Computed values

## monoclinic HfO₂, tantalum–silicon defect pair (TaHf–SiHf), q = 0, S = 1/2, approximately C1 symmetry
PBEsol on HSE06 geometries results
net spin on all the Hf atoms: 0.06 electrons
net spin on all the O atoms: 0.36 electrons
net spin on all the Si atoms: 0.55 electrons
net spin on all the Ta atoms: 0.02 electrons